DFT results

compound; symmetry; case; theory; result
TiTaCoAl5; P4/mmm; on the lattice of TiTaNbAl5; HSE06; calculated bandgap energy 0.00 eV
Rh2ZrSc; Fm-3m, no. 225; -; MS2; atomic volume 17.1 A^3/atom
Sc2LaNO2; P-3m1, no. 164; -; RPA@r²SCAN; ΔHf -2.76 eV/atom
LuSbO4; P2/c, no. 13; -; HSE06; atomic volume 12.5 A^3/atom
GaAl3InCuO8; R3m, no. 160; -; HSE06; ΔHf -2.32 eV/atom
PbZnTi2; P4/mmm, no. 123; at the lattice parameters of Ti2ZnGa; HSE06; "electronic density of states near the Fermi level (within about 0.2 eV) 0.426 states/eV per atom; mean Fermi speed 5.696 10⁵ m/s"
AlScGe2O7; C2; -; PBEsol; ΔHf -2.44 eV/atom
AgK2Cs3Sb2; R-3m, no. 166; -3% (0001) biaxial strain; PET-OMAD-S (machine-learned potential); lowest optical phonon frequency at Γ (imaginary shown as negative) 40.25 1/cm